First-principles data

When a two-dimensional (2D) nanosheet of SnGeO₃ [P2₁/c] (1 layer) is calculated with r2SCAN meta-GGA, the electron band mass is 0.68 m0.
When AuBa₂P [R-3m] is calculated with r2SCAN meta-GGA, the electron band mass is 0.32 m0.
When Y3ScRh4Te4 [P-43m] is calculated with SCAN, the electron band mass is 0.09 m0.
We ran GLLB-SC on HfSe₂I₂ [P-1] and found that its electron band mass is 1.57 m0.